Simulation summary

* SrGa2As2 (space group P2/m), (210) surface: RPBE E_ads(C) from RPBE 4.38 eV
* Al₃Mn(112) surface (space group I4/mmm): RPBE E_ads(C) from RPBE 3.05 eV
* Ni₂HfSi₂(103) surface (space group I4/mmm): RPBE E_ads(C) from RPBE 2.45 eV
* Zn₁₆Pr₂Li(0001) surface (space group R3m): RPBE E_ads(C) from RPBE 2.58 eV
* ZnSr(101) surface (space group Pnma): RPBE E_ads(C) from RPBE 3.05 eV
* NiTbGe₃(131) surface (space group Cmmm): RPBE E_ads(C) from RPBE 3.17 eV
* Ga₂NiCo(110) surface (space group P4/mmm), slab: large: RPBE E_ads(C) from RPBE 2.829 eV
* MoAl2 (space group Fddd), (111) surface, slab: large: RPBE E_ads(C) from RPBE 1.23 eV, E_ads(O) from RPBE -1.33 eV, DFT-RPBE ΔΔE_ads(C − O) 2.56 eV
* GaNaTe₂(100) surface (space group I4/mcm): RPBE (remark: relaxed again to a volume 11% larger than its try's) E_ads(C) from RPBE 4.43 eV
* Sm3Ru2Ga3 (space group Cmcm), (010) surface: RPBE E_ads(C) from RPBE 2.01 eV
* HgAg₂SiTe₄(110) surface (space group I4̄): RPBE (remark: relaxed again to a volume 10% larger than its try's) E_ads(C) from RPBE 4.64 eV
* Zn₂Pd₃Sc (space group Cmmm): RPBE E_ads(C) from RPBE 3.271 eV, CH₃ adsorption energy (RPBE) 1.10 eV, ΔE(*C) − ΔE(*CH₃) (GGA-RPBE) 2.17 eV
* InZn₁₆Y₂(0001) surface (space group R3m): RPBE (remark: relaxed again to a volume 8% larger than its try's) E_ads(C) from RPBE 2.43 eV
* B2 CoFe(110) surface: RPBE E_ads(C) from RPBE 1.702 eV, CH₃ adsorption energy (RPBE) 0.66 eV, ΔE(*C) − ΔE(*CH₃) (GGA-RPBE) 1.04 eV
* Al₂AuPr(0001) surface (space group R3̄m): RPBE E_ads(C) from RPBE 2.17 eV
* NiP (nickel monophosphide) (space group Cmc2₁): RPBE (remark: +2.74 eV on another face) E_ads(C) from RPBE 3.03 eV